First-principles data

hydroxylated (-111) face of monoclinic-phase ZrO2 bearing 4.5 bridging OH groups per square nanometer, C atom (in C6H18N3Zr; bonded to 3 H and N; one of 6 alike) of the adsorbed product of the step O-H* + Zr(NMe2)4 → O-Zr(NMe2)3* + HNMe2, adsorbate coverage of 0.75 per nm² by PBEsol ΔSCF on r2SCAN+rVV10 geometries (remark: not checked against measurements; the product may have lower forms) => core-electron binding-energy shift, C 1s, relative to C bonded to 3 H and N in Zr(NMe2)4 gas, averaged over 8 such sites -0.81 eV
0.25 ML O(fcc)/Ir(111)-(2×2), C atom (in C4H11NSi; bonded to 3 H and C; one of 2 alike) of reacted SiH3(NEt2) (split into C4H11NSi (on Ir and O), OH (with O from the slab, with no bond to the surface) and H (on Ir)), adsorbate coverage of 0.98 per nm² by RPBE ΔSCF on r2SCAN+rVV10 geometries (remark: not checked against measurements; other products may be lower; the hole is probably overscreened in this small cell) => core-level C 1s binding-energy shift (relative to C bonded to 3 H and C in gaseous SiH3(NEt2), after adding the adsorbate-free surface's work function) -0.27 eV